Computed values

revPBE run on ordered In0.5Al0.5Sb (11-20) in P3m1, No. 156, 6.7 Å thick finished: conduction band minimum below the vacuum level = 4.12 eV
GGA-PBE run on rocksalt SrO (001) in Fm-3m, No. 225, 15.6 Å thick finished: conduction band minimum below the vacuum level = 1.14 eV; vs observed: SrO (Fm-3m): electron affinity = 1 eV
GGA-PBE run on ZnSiN2 (11-20) in P3m1, No. 156, 9.2 Å thick finished: conduction band minimum below the vacuum level = 4.12 eV
GGA-PBEsol run on GaLiSSe (100) in Pmn21, No. 31, 5.8 Å thick finished: conduction band minimum below the vacuum level = 3.96 eV
optB88-vdW run on VGaC2 (10-10) in P63mc, No. 186, 14.3 Å thick finished: conduction band minimum below the vacuum level = 3.92 eV
rSCAN run on B1 AlN (001), 10.1 Å thick finished: conduction band minimum below the vacuum level = 1.17 eV; vs observed: AlN (P63mc): electron affinity = 1.9 eV
r²SCAN run on Sn2TiSe6, isolated sheet finished: conduction band minimum below the vacuum level = 5.81 eV
GGA-PBE run on beta-RuP4 in P-1, (001) surface, 11.7 Å film finished: conduction band minimum below the vacuum level = 4.71 eV
rVV10 run on BN in P-6m2, No. 187, isolated sheet, 1L nanosheet finished: conduction band minimum below the vacuum level = 1.33 eV; vs observed: BN (cubic, F-43m): electron affinity = -0.3 eV
vdW-DF-cx run on TiHf2S6 in C2/m, No. 12, isolated sheet, number of layers: 2 finished: conduction band minimum below the vacuum level = 5.70 eV
GGA-PBE run on rucklidgeite (Bi2PbTe4), isolated sheet, 1L nanosheet finished: conduction band minimum below the vacuum level = 4.40 eV
HSE06@PBE run on ordered BiSbS0.5Te0.5Se2 in Pm, No. 6, isolated sheet, 1L nanosheet (remark: doubtful) finished: conduction band minimum below the vacuum level = 4.77 eV